DFT results

A Hf atom (in Cl2HHfO; bonded to O and 2 Cl, and to 2 O of the surface) of the adsorbed product of the step O-HfCl3* + H2O → O-HfCl2(OH)* + HCl (earlier: HfCl4 binds at O-H and loses Cl as HCl) on a-HfO$_{2}$ functionalized with OH at 6.7 groups/nm² (adsorbate coverage of 0.84 per nm²) was studied in r2SCAN ΔSCF on r2SCAN+rVV10 geometries (remark: its lab check passed, but had no case like this; one small patch, and a learned potential made the glass; its calibration, in a metal, may not carry over; the product may have lower forms; less sure for a transition metal in a compound), where its Hf 4f7/2 binding energy (referenced to the vacuum level of the adsorbate-free surface, calibrated to one measured line) equals 21.27 eV.